Calculated properties

| Formula | Symmetry | Case | Functional | Remark | Result |
|---|---|---|---|---|---|
| cyclo[CH₂CH₂CH₂CH₂CH₂CH₂]* + * → cyclo[CH₂CH₂CH₂CH₂CH₂CH]* + H* on TiN(100) (N/Ti-terminated) | - | - | r2SCAN+rVV10//rev-vdW-DF2 | the same calculation in rev-vdW-DF2 missed its lab check | activation barrier relative to the adsorbed reactant 1.46 eV; TS energy vs. gas-phase reactant 0.89 eV |
| monoclinic (P21/c) ZrO2 with Sn on 18.8% of the cation sites | - | stress-free, one quasi-random Zr26Sn6O64 cell | r²SCAN | - | mean static k value at fixed strain 20.1; smallest principal component of the clamped static dielectric tensor 15.9; intermediate principal low-frequency dielectric constant at constant strain, ionic plus electronic 20.5; highest principal static relative permittivity at constant strain 23.8 |
| amorphous gallium-zinc oxide (5:1 Ga:Zn) | - | H atom (neighbours Ga at 1.62 Å (which has 3 O), Ga at 1.67 Å (3 O); nearest O at 2.57 and 2.63 Å) at an O vacancy holding one H (charge +1; as H on metal; the missing O was bonded to 3 Ga; nearest metals Ga at 1.7 Å, Ga at 1.8 Å, Ga at 2.2 Å, Ga at 3.5 Å and Ga at 3.5 Å) | HSE06 on r2SCAN geometries | such values missed their lab check, which had only other elements; a learned potential made the glass | ²H quadrupolar coupling constant (C_Q) 0.109 MHz; asymmetry ηQ of the quadrupole coupling tensor 0.11 |
| one Cu dopant at a first-layer Al lattice site of the Al(111) slab | - | - | BEEF-vdW on rescaled rev-vdW-DF2 geometries | the same calculation in rev-vdW-DF2 missed its lab check on pure metals | formation energy of substitutional Cu on the Al site (referenced to the elemental solids) -0.10 eV; segregation energy relative to the equivalent site 4.7 Å below the surface (negative if this site is favored) 0.00 eV |
| the aqueous cleavage of the Ga-P bond of Ga(OH)2(H2O)-PH2 (a cluster model of GaP) by OH⁻ | - | no further explicit waters, etchant at 1 mol/L, hydrolysis | ωB97M-V/SMD//B3LYP-D4 | this method missed its lab check; includes the metal's uptake of water; the metal may hold too few waters; with so few waters the separated reactants lie too high, so the etchant seems too reactive | Gibbs free energy of association of the separated reactants into the reactant complex at 25 °C -93.9 kJ/mol; Gibbs free energy of the transition state (Ga–O formation, Ga–P cleavage and H transfer) relative to the separated reactants at 25 °C 0.6 kJ/mol; ΔG(separated reactants → product complex) at 25 °C -105.9 kJ/mol |
| two-dimensional SnSe monolayer with the SnS-type lattice | - | at +2% strain along the armchair axis with the other axis held, in a form with no polar shift, on the polar form's lattice | HSE06 on r2SCAN+rVV10 geometries | not checked against measurements | total-energy difference E − E(polar) 112.31 meV per 4-atom cell |
| Ni at the Rh(111)/α-quartz SiO₂(0001) coincidence interface with O-terminated SiO₂ | - | one solute atom per 0.81 nm², matched at 13:4 surface cells, rotated by 13.9°, SiO2 strained by -1.5% and -1.5% | r²SCAN | not checked against measurements; an idealized interface, with no sites tried inside the SiO2 | min E_seg vs. substitutional solute in bulk Rh (E_seg < 0: segregation favored) -0.50 eV |
| HCl adsorbed on Si(100)-(2×1), with one F on each dimer atom | - | coverage 0.85 per nm², intact | ωB97M-V//r2SCAN+rVV10 | not checked against measurements | E_ads (negative for stable adsorption) -0.26 eV |
| gas-phase reaction MoOF4 + SiH3OH → Mo(OSiH3)(OH)F4 | - | second reactant: a molecular model of a lone silanol, in its smallest model; surface modeled: silica | ωB97X-D3(BJ) | - | Hirshfeld charge q_Mo in reactant 1 1.13 e; R_H–O (reacting bond in reactant 2) 0.96 angstrom; Mayer's bond order for the reacting hydrogen-oxygen bond in the second-listed reactant 0.94 |
| 4-atom rhodium nucleus on the clean NiAl(110) surface | - | lowest flat-lying form | r2SCAN+rVV10 | - | shortest Rh-Rh internuclear distance in the cluster 2.52 angstrom; nearest-neighbor distance to a surface Al atom 2.41 angstrom; cluster net charge from Bader analysis -3.48 e; μ_spin(cluster), Hirshfeld 2.4 μB; adhesion energy relative to the free cluster frozen in its supported geometry (positive = bound) 11.80 eV |
| reaction Ru(EtCp)2(g) + SiCl4(g) + H2(g) → RuSi(s) + 2 cyclo[C(CHCH3)CHCHCHCH](g) + 4 HCl(g) | - | - | r2SCAN+rVV10//rev-vdW-DF2 | this method missed its lab check, putting depositions too far uphill | electronic energy of reaction 4.66 eV; ΔrG at 200 °C, pi = 1 bar for every gas 1.92 eV; ΔrG at 300 °C, pi = 1 bar for every gas 1.42 eV; ΔrG at 400 °C, pi = 1 bar for every gas 0.91 eV |
| amorphous mixed oxide of indium, gallium and zinc in the atomic proportions 4:2:3 | - | mean spectrum of 8 random O atoms, defect-free, quenched sample 4, 1 eV broadening, energy scale calibrated to ZnO's measured peak | LAK with a full core hole on r2SCAN geometries | such values missed their lab check; a learned potential made the glass | O K-edge absorption onset at a cross section of 0.25 Mb 531.68 eV; center of mass of the O K-edge XAS spectrum between 528 and 548 eV 538.55 eV; O K-edge absorption peak energy (single peak) 534.3 eV |
| free-standing Hf₀.₅Zr₀.₅O₂ slab (parent phase: antipolar orthorhombic Pbca, orientation: (211), cation layers: 4) | - | indexed on a 10.0 × 5.2 × 5.1 Å cell, Hf and Zr in alternate planes, bare | r2SCAN+rVV10 | not checked against measurements | mean bond distance from O to its 2 nearest-neighbor cations at the surface where the vacuum level is higher 1.99 angstrom; average Bader charge of O bonded to 2 cations at the surface with the higher vacuum level -1.25 e; mean bond distance from O to its 3 nearest-neighbor cations at the surface where the vacuum level is higher 2.16 angstrom; average Bader charge of O bonded to 3 cations at the surface with the higher vacuum level -1.34 e; mean bond distance from O to its 4 nearest-neighbor cations at the surface where the vacuum level is higher 2.18 angstrom; average Bader charge of O bonded to 4 cations at the surface with the higher vacuum level -1.34 e |
| short-circuited Mo(110)/Hf₀.₅Zr₀.₅O₂(001)/Mo(110) capacitor with a polar Pca2_1 film | - | 8 cation planes thick, ordered alloy, bcc Mo strained to fit the film, abrupt single-domain model, polarization counted from cubic fluorite, polarized from bottom to top, with one O vacancy between cation planes 6 and 7 from the bottom, on a site that is threefold in the bulk, one per 79 Å², neutral cell, planes counted from the interface that the polarization points away from | r2SCAN+rVV10 | not checked against measurements | g(EF) for cation layer 7 0.057 per eV per cation; g(EF) for cation layer 8 0.16 per eV per cation |
| hydroxylated monoclinic HfO2(001), with 7.6 bridging OH per nm² | - | reaction O-H* + GaMe3 → O-GaMe2* + CH4 (first ligand exchange), 1.06 nm² cell | r2SCAN+rVV10 | - | vacuum-referenced highest occupied level of the unreacted slab -7.11 eV; position of the initial slab's lowest empty electronic state relative to E_vac -2.31 eV; transition-state shift in the cell's outward dipole with respect to the surface before the reaction step 0.12 e Å |
| Al₃Sc | #221 | N bound to the Al vacancy, N next to 3 Al and 2 Sc | r²SCAN | - | lowest of the three local vibrational mode energies of N (host atoms fixed) 58 meV; ħω_2 of N in the frozen host (ω1 ≤ ω2 ≤ ω3) 65 meV; energy of the highest of the three local vibrational modes of N in a frozen host lattice 69 meV |